Task: estimate the r²SCAN+rVV10//rev-vdW-DF2 result for the reaction Ru(CH2CHCH2)2(cod)* → Ru(CH2CHCH2)(CH2CHCH)(cod)* + H* on Ru(0001) precovered with 7.5 NH per nm² (1.59 nm² cell, cod: 1,5-cyclooctadiene) (remark: the same calculation in rev-vdW-DF2 missed its lab check on clean surfaces' barriers; the layer has a lower arrangement that the search missed).
Answer: forward activation barrier from the adsorbed reactant 0.04 eV

Q: What does detailed balance with unit sticking on rev-vdW-DF2 give for Al(Me-amd)(C2H5)2 on the Al/Rh-terminated RhAl(110) surface (Me-amd: N,N'-dimethylacetamidinate) (remark: this method missed its lab check on binding energies)?
A: The log10 of the thermal desorption rate constant k_des in s⁻¹ at 200 °C is 2.3.

Task: estimate the RPBE on rescaled r²SCAN geometries result for the V_N–H complex in tetragonal N5 Ta4 in I4/m, tetragonal (the lowest of the inequivalent N sites, H next to 5 Ta) (remark: not checked against measurements).
Answer: E_b of interstitial H to the vacancy (no ZPE, E_b > 0 for attraction) 1.29 eV and zero-point-corrected vacancy binding energy E_bind of interstitial H (ZPE from r2SCAN, positive when binding is favorable) 1.44 eV

Task: estimate the RPBE//rev-vdW-DF2 result for dissociation of H from adsorbed SiHOC(CH3)(CHC(CH3)(O)), leaving SiOC(CH3)(CHC(CH3)(O))* with H* also adsorbed, at Ir(100) (remark: not checked against measurements).
Answer: reaction energy at infinite separation of the adsorbed species -0.62 eV

Task: estimate the HSE06 on r²SCAN geometries result for an H atom (neighbours Ga at 1.59 Å (which has 4 O), Ga at 1.87 Å (4 O); nearest O at 2.28 and 2.57 Å) at an O vacancy holding one H (charge +1; as H on metal; the missing O was bonded to 3 Ga; nearest metals Ga at 1.8 Å, Ga at 2.0 Å, Ga at 2.1 Å, Ga at 3.1 Å and Ga at 3.6 Å) in amorphous In-Ga mixed oxide with a molar In-to-Ga ratio of 1:5 (remark: such values missed their lab check, which had only other elements; a learned potential made the glass).
Answer: ²H C_Q 0.091 MHz and EFG asymmetry parameter η 0.14

Task: estimate the r²SCAN-D4/SMD//B3LYP-D4 result for scission of the Si-O bond of Si(CH2CH2CF3)(CH3)2-OSiH3 by acid hydrolysis with H3O⁺ in aqueous medium, with Si(CH2CH2CF3)(CH3)2-OSiH3 a cluster model of a silylated oxide or low-k film (3 further explicit waters, etchant at 1 mol/L, associative path) (remark: this method missed its lab check; probably too high, as the hydronium must stay beside the bond).
Answer: ΔG(separated reactants → reactant complex) at 25 °C 36.5 kJ/mol, ΔG‡(TS1) vs. separated reactants (Si–O formation + H transfer, 25 °C) 103.6 kJ/mol, free energy ΔG of the reaction intermediate referenced to infinitely separated reactants (adduct, 25 °C) 103.5 kJ/mol and free energy of the product complex with respect to the isolated reactants at 25 °C 46.5 kJ/mol

Q: What does PBEsol on HSE06 geometries give for Li substituting for Al (Li_Al) in w-AlN (charge -1, spin 1/2, about C3v symmetry, nucleus: Al with 4 N at 1.87 to 1.91 Å, 1.89 Å from the atom with the most spin, mean of 3 alike) (remark: the isotropic part lacks core polarization)?
A: The ²⁷Al isotropic hyperfine coupling constant is -19.1 MHz and the ²⁷Al anisotropic hyperfine constant b (A∥ = a + 2b) is 0.73 MHz.

Q: What does CCSD(T)//ωB97X-D3(BJ) give for the gas-phase dissociative ionization e⁻ + Al(iPr)3 → Al(iPr)2⁺ + iPr + 2 e⁻ (remark: not checked against measurements)?
A: The thermodynamic threshold energy at 0 K is 9.03 eV.

Q: What does r²SCAN+rVV10 give for the etch step (*N)2(*NH)GaF → the surface without it + GaF(g) (GaF leaving; once the site has reacted with 1 HF) on clean GaN(10-10) surface (0.99 nm² cell) (remark: it's only for a move to another site; the saddle may be that of another motion)?
A: The zero point correction to the reaction barrier is -0.07 eV.

Task: estimate the LAK ΔSCF on r²SCAN geometries result for an O atom (neighbours Ga at 1.83 Å (which has 4 O), Ga at 1.96 Å (5 O), Ga at 1.97 Å (5 O)) in amorphous Ga-Zn mixed oxide with a molar Ga-to-Zn ratio of 5:1 (defect-free, quenched sample 7) (remark: not checked against measurements; a learned potential made the glass).
Answer: E_B(O 1s) − ⟨E_B(O 1s, defect-free film)⟩ -0.47 eV

Task: estimate the HSE06 on r²SCAN geometries result for an O atom (bonded to 2 Ga and 1 Zn at 1.83 to 1.95 Å) (the 3rd highest in coupling of 4 such) in amorphous Ga-Zn mixed oxide with a molar Ga-to-Zn ratio of 2:1 (defect-free, quenched sample 6) (remark: such values missed their lab check; a learned potential made the glass).
Answer: NQCC C_Q for ¹⁷O 5.45 MHz

Task: estimate the HSE result for Pd substituting for Si (Pd_Si) in β-Si3N4 (charge 0, spin 1, about C1 symmetry, nucleus: N with 2 Si at 1.72 to 1.73 Å and 1 Pd at 1.98 Å, 1.98 Å from the atom with the most spin) (remark: the ground state is unsure; the sign means little, as η is near 1).
Answer: ¹⁴N nuclear quadrupole coupling constant 3.36 MHz and EFG asymmetry parameter η 0.98